Compound & Symmetry & Method & Result \\
\hline
α-PbO & P4/nmm & r2SCAN+rVV10 & electrons' distance to the next band at their edge 0.00 eV; holes' least distance to the next band, among the states near their edge 1.48 eV; hole mass in the lightest direction 1.12 mₑ; hole mass in the heaviest direction 3.24 mₑ; distance from the holes' edge to the other spin's 0.00 eV; holes' distance to the next band at their edge 1.71 eV \\
SnTe3O8 & Ia-3, cubic & r2SCAN & electrons' distance to the next band at their edge 0.45 eV; holes' least distance to the next band, among the states near their edge 0.00 eV; hole mass in the lightest direction 12.09 mₑ; hole mass in the heaviest direction 12.09 mₑ; distance from the holes' edge to the other spin's 0.00 eV; holes' distance to the next band at their edge 0.00 eV \\
Ca2InGa2GeSi2O12F & P2_1/m, monoclinic & r2SCAN & electrons' distance to the next band at their edge 1.67 eV; holes' least distance to the next band, among the states near their edge 0.01 eV; hole mass in the lightest direction 1.58 mₑ; hole mass in the heaviest direction 12.45 mₑ; distance from the holes' edge to the other spin's 0.00 eV; holes' distance to the next band at their edge 0.21 eV \\
Ca4HfN4 & P-1 & r2SCAN & electrons' distance to the next band at their edge 0.86 eV; holes' least distance to the next band, among the states near their edge 0.07 eV; hole mass in the lightest direction 1.62 mₑ; hole mass in the heaviest direction 9.03 mₑ; distance from the holes' edge to the other spin's 0.00 eV; holes' distance to the next band at their edge 0.26 eV \\
Y5Si3O12N & P2_1/m, monoclinic & r2SCAN & electrons' distance to the next band at their edge 0.32 eV; holes' least distance to the next band, among the states near their edge 0.00 eV; hole mass in the lightest direction 4.97 mₑ; hole mass in the heaviest direction 36.05 mₑ; distance from the holes' edge to the other spin's 0.00 eV; holes' distance to the next band at their edge 0.14 eV \\
Ba3Sn2O5S2 & I4/mmm, tetragonal & r2SCAN+rVV10 & electrons' distance to the next band at their edge 2.31 eV; holes' least distance to the next band, among the states near their edge 0.00 eV; hole mass in the lightest direction 0.65 mₑ; distance from the holes' edge to the other spin's 0.00 eV; holes' distance to the next band at their edge 0.00 eV \\
Mg4HfN4 & P-43m, cubic & r2SCAN & electrons' distance to the next band at their edge 0.40 eV; holes' least distance to the next band, among the states near their edge 0.00 eV; hole mass in the lightest direction 1.83 mₑ; hole mass in the heaviest direction 1.83 mₑ; distance from the holes' edge to the other spin's 0.00 eV; holes' distance to the next band at their edge 0.00 eV \\
Ba3Hf3Si2O13 & P-62m, hexagonal & r2SCAN & electrons' distance to the next band at their edge 0.27 eV; holes' least distance to the next band, among the states near their edge 0.00 eV; hole mass in the lightest direction 3.47 mₑ; hole mass in the heaviest direction 29.05 mₑ; distance from the holes' edge to the other spin's 0.00 eV; holes' distance to the next band at their edge 0.08 eV \\
Pb3Hf2O9F2 & C2/c, monoclinic & r2SCAN+rVV10 & electrons' distance to the next band at their edge 1.88 eV; holes' least distance to the next band, among the states near their edge 0.01 eV; hole mass in the lightest direction 2.33 mₑ; distance from the holes' edge to the other spin's 0.00 eV; holes' distance to the next band at their edge 0.06 eV \\
AgZnInF6 & R3, rhombohedral & r2SCAN+rVV10 & electrons' distance to the next band at their edge 4.39 eV; holes' least distance to the next band, among the states near their edge 0.01 eV; hole mass in the lightest direction 6.64 mₑ; distance from the holes' edge to the other spin's 0.00 eV; holes' distance to the next band at their edge 0.07 eV \\
ordered Sn0.25Ge0.75O2 & Immm, orthorhombic & r2SCAN & electrons' distance to the next band at their edge 3.13 eV; holes' least distance to the next band, among the states near their edge 0.61 eV; hole mass in the lightest direction 1.28 mₑ; hole mass in the heaviest direction 1.95 mₑ; distance from the holes' edge to the other spin's 0.00 eV; holes' distance to the next band at their edge 0.75 eV \\
Ra2PbTiO6 & Amm2, orthorhombic & r2SCAN & electrons' distance to the next band at their edge 3.02 eV; holes' least distance to the next band, among the states near their edge 0.02 eV; hole mass in the lightest direction 1.51 mₑ; hole mass in the heaviest direction 2.92 mₑ; distance from the holes' edge to the other spin's 0.00 eV; holes' distance to the next band at their edge 0.05 eV \\